C1 La1 N2 O2 Y1 (P3m1) by SevenNet-l3i5 (machine-learned potential) -> volume 15.5 Å³ per atom
Au1 N1 Nb3 (Pm-3m) by rMS-RPBEl -> formation energy -0.55 eV per atom
C15 ZrCo$_{2}$, +0.8% uniaxial strain parallel to [001] by HISS -> density of states within about 0.2 eV of the Fermi level 0.640 states/eV per atom
SeOF2 (P21/m) by vdW-DF3-opt1 -> lowest optical phonon at the zone centre (negative if imaginary) 56.83 cm⁻¹